DFT results

a-InGaZnO (In:Ga:Zn = 2:1:3), O atom (bonded to 1 In, 1 Ga and 2 Zn; 2.69 Å from the defect) at an O vacancy holding two H (charge 0; as two H on metals; the missing O was bonded to 3 In and 1 Zn; nearest metals In at 2.0 Å, Zn at 2.3 Å, In at 2.5 Å, In at 2.5 Å and Zn at 2.6 Å) by DFT-r2SCAN (remark: such values missed their lab check; a learned potential made the glass) → ¹⁷O C_Q -2.50 MHz, asymmetry ηQ of the quadrupole coupling tensor 0.41
amorphous In-Ga-O with In:Ga = 1:2, O atom (bonded to 2 In and 2 Ga; 3.52 Å from the defect) at an O vacancy holding two H (charge +2; as one H on metal and a hydroxyl; the missing O was bonded to 1 In and 2 Ga; nearest metals Ga at 1.9 Å, In at 2.2 Å, Ga at 2.5 Å, Ga at 2.8 Å and Ga at 3.6 Å) by HSE06 on r2SCAN geometries (remark: such values missed their lab check; a learned potential made the glass) → ¹⁷O C_Q 1.65 MHz
amorphous In-Ga-O with In:Ga = 1:5, O atom (bonded to 3 Ga; to 1 In and 2 Ga without the defect; 3.33 Å from the defect) at an O vacancy (charge +2; the missing O was bonded to 1 In and 2 Ga; nearest metals Ga at 2.1 Å, Ga at 2.3 Å, In at 2.4 Å, Ga at 3.1 Å and Ga at 3.2 Å) by LAK on r2SCAN geometries (remark: such values missed their lab check; a learned potential made the glass; includes a lasting rearrangement of the glass) → ¹⁷O C_Q 3.80 MHz
amorphous Ga-Zn-O with Ga:Zn = 1:5, O atom (bonded to 4 Zn at 1.92 to 2.08 Å), undefected host, quenched structure no. 5 by HSE06 on r2SCAN geometries (remark: such values missed their lab check; a learned potential made the glass) → ¹⁷O C_Q 2.46 MHz
amorphous Ga-Zn-O with Ga:Zn = 1:1, O atom (bonded to 3 Ga; 3.40 Å from the defect) at interstitial H (charge +1; as a hydroxyl; nearest metals Ga at 2.4 Å, Ga at 2.5 Å, Zn at 2.8 Å, Zn at 2.8 Å and Ga at 3.0 Å) by HSE06 on r2SCAN geometries (remark: such values missed their lab check; a learned potential made the glass) → ¹⁷O C_Q 5.18 MHz
a-InGaZnO (In:Ga:Zn = 3:1:1), O atom (bonded to 1 In, 1 Ga and 2 Zn; 3.28 Å from the defect) at an O vacancy (charge 0; the missing O was bonded to 2 In and 2 Zn; nearest metals In at 1.6 Å, In at 1.8 Å, Zn at 2.3 Å, Zn at 2.5 Å and Zn at 3.2 Å) by HSE06 on r2SCAN geometries (remark: such values missed their lab check; a learned potential made the glass; includes a lasting rearrangement of the glass) → ¹⁷O C_Q -2.13 MHz
a-InGaZnO (In:Ga:Zn = 2:3:1), O atom (bonded to 1 In and 2 Ga at 1.86 to 2.30 Å), undefected host, quenched structure no. 5 by DFT-r2SCAN (remark: such values missed their lab check; a learned potential made the glass) → ¹⁷O C_Q 5.82 MHz, asymmetry ηQ of the quadrupole coupling tensor 0.16
amorphous In-Ga-O with In:Ga = 1:1, O atom (bonded to 2 In and 1 Ga; 3.40 Å from the defect) at interstitial H (charge -1; as H on metal; nearest metals In at 1.8 Å, In at 2.2 Å, In at 2.5 Å, Ga at 3.0 Å and Ga at 3.2 Å) by DFT-r2SCAN (remark: such values missed their lab check; a learned potential made the glass; usually not the lowest form at this charge) → ¹⁷O C_Q 5.25 MHz, asymmetry ηQ of the quadrupole coupling tensor 0.59